Computed values

Within r²SCAN, a trigonal BaSb2Zn2(11-20) slab in P-3m1 (film 9.1 angstroms in thickness) is found to have an ionization potential of 3.66 eV.
Within HSE06, a tetragonal NiPd5(1 1 0) slab in P4/mmm (film 3.8 angstroms in thickness) (remark: doubtful) is found to have a D(E) averaged from about 0.2 eV below to about 0.2 eV above E_F of 0.359 states/eV per atom and a spin polarization ratio near the Fermi energy of -51.33 %.
The neutral H interstitial in tetragonal Al3Hf12Mg in P4/mmm (supercell of 32 atoms) was studied in r²SCAN, where its maximum host-atom displacement equals 0.019 Å.
Within r²SCAN, substitutional Mo on the Fe site (next to 3 Fe and 5 Si) in cubic Fe11Si5 in Pm-3m (1 out of 22) (remark: doubtful) is found to have a substitution energy E_sub of 0.46 eV.
As substituting for Si (site 2 of 2) in Mg2Si in P-62m (1 in 18) was studied in optB88-vdW, where its D(E) averaged from about 0.4 eV below to about 0.4 eV above E_F equals 0.222 states/eV per atom.
Substitutional S on the N site (site 2 of 2) in orthorhombic CCr4N3Nb4 in Amm2 (1 out of 6) was studied in HSE06, where its D(E) averaged from about 0.4 eV below to about 0.4 eV above E_F equals 0.261 states/eV per atom.
Within HSE06, substitutional Sb on the Mg site in monoclinic Cd2HgMgS4 in Pm (1 out of 4) is found to have a computed largest gap near E_F of 1.685 eV and a computed HOMO-LUMO gap of 0.000 eV.
monoclinic As2Ga3In3P2Sb2 in C2 was studied in r²SCAN, where its formation energy equals -0.31 eV/atom.
Within v2-sregTM, a monoclinic FeRhS4(0 1 0) slab in P21/c (film 11.0 angstroms in thickness) is found to have a work function of 4.83 eV.
Y4Zr4Bi3Sb in Amm2 was studied in PET-OMat-S (machine-learned potential), where its modulus of rigidity (Hill average) equals 35.22 GPa, its Young's modulus (Voigt–Reuss–Hill average) equals 91.34 GPa, its max. Γ phonon freq. (computed cell) equals 203.1 cm⁻¹, its E_mix (ref. YZrSb and YZrBi, both I4/mmm) equals 1.132 meV/atom, its ν_VRH equals 0.296 and its v_L (polycrystal) equals 3.973 km s⁻¹.
Within GGA-PBEsol, a neutral O monovacancy (3-fold site) in rhombohedral TbC3O6H3 in R3m (supercell size: 26 atoms, reference: pure elements) is found to have a defect formation energy of 5.34 eV.
Cu substituting for Zn in SrLa3Zn2 in P4/mmm (1 in 8) was studied in r²SCAN (remark: doubtful: the cells may be in different spin or electronic states, so their differences needn't come from the stated change), where its substitution energy E_sub equals 0.23 eV.
Within MACE-MPA-0 (machine-learned potential), orthorhombic PdPt5W2 in C222 is found to have an incompressibility of 292 GPa.
Within GW (G₀W₀@PBEsol), Li4ZnN2 in R-3m is found to have a computed E_g of 2.00 eV.
hexagonal AlFeGaTa6 in P-6 was studied in LAK, where its computed E_g equals 0.00 eV.
Within v2-sregTM, tetragonal BaCl4Pb in P4/mmm is found to have a computed E_g of 3.39 eV.